Computed values

| compound | functional | remark | result |
|---|---|---|---|
| lithium-doped ZnO with a dopant concentration of 10^18 cm⁻³, annealed at 800 °C after growth at 1300 °C, an anion share of 1 and a hydrogen partial pressure of 10^0 bar | HSE (33% exact exchange) defect energies in mass-action equations | hydrogen from H2 or its compound with the anion, whichever gives it the lower chemical potential | Fermi level position at room temperature 0.506 eV; log10 of the compensating charge density in e/cm³ 17.49; log10 of the solubility limit in cm⁻³ 20.74; supersaturation (μ − μ_sat) -0.674 eV |
| GeO2, doped with 10^15 cm⁻³ Ga, grown at 800 °C with anion share 1 and 10^−0.3 bar of hydrogen, annealed at 430 °C | VASP (PBEsol with hybrid band edges) | hydrogen from H2 or its compound with the anion, whichever gives it the lower chemical potential | Fermi level position at room temperature 0.657 eV; acceptor depth 0.178 eV; log10 of the compensating charge density in e/cm³ 15; log10 of the solubility limit in cm⁻³ 18.14; supersaturation (μ − μ_sat) -1.33 eV |